Task: estimate the HSE06 result for vanadium substituting for Nb in Nb2In (No. 139) (1-in-18 replacement).
Answer: substitution energy 0.26 eV

Task: estimate the PET-OMat-S (machine-learned potential) result for P substituting for C (PC) (site 3 of 3) in Si6C5Ge (No. 21) (1-in-20 replacement).
Answer: substitution energy 0.44 eV